LaY4Co4 (Immm) by DFT-PBEsol -> formation energy -0.13 eV/atom
Co3Cu2Be2Al2 (I4/mmm) by DFT (r2SCAN) -> formation energy -0.30 eV/atom
CrTiO3 (Pna21) by r2SCAN+U -> formation energy -2.73 eV/atom
AgCuI2 (P-4m2) by r2SCAN+D4 -> formation energy -0.21 eV/atom
BaCa2Bi2 (P-3m1) by r2SCAN+rVV10 -> formation energy -1.13 eV/atom
K3Ni2P2 (C2/m) by DFT-PBEsol -> formation energy -0.38 eV/atom
PI3 (R-3) by r2SCAN+rVV10 -> formation energy -0.07 eV/atom; vs observed: PI3 (P63): formation enthalpy = -46 kJ/mol (298 K, relative to white phosphorus)
BaCaSn (P4/nmm) by r2SCAN+rVV10 -> formation energy -0.83 eV/atom
CsTaWO6 (Ima2) by DFT (r2SCAN) -> formation energy -2.73 eV/atom
SrMgSi (P4/nmm) by DFT (LDA) -> formation energy -0.46 eV/atom
GdMgOsH6 (F-43m) by DFT (r2SCAN) -> formation energy -0.42 eV/atom
LiMgPt2 (P-6m2) by DFT (r2SCAN) -> formation energy -0.58 eV/atom
Tl3Te4Br (P4/mmm) by r2SCAN+rVV10 -> formation energy -0.33 eV/atom
LiAgAu2 (P4/mmm) by DFT (r2SCAN) -> formation energy -0.32 eV/atom
KSb3O4Cl2 (Amm2) by r2SCAN+rVV10 -> formation energy -1.57 eV/atom
BaZnSb2 (I4/mmm) by r2SCAN+rVV10 -> formation energy -0.75 eV/atom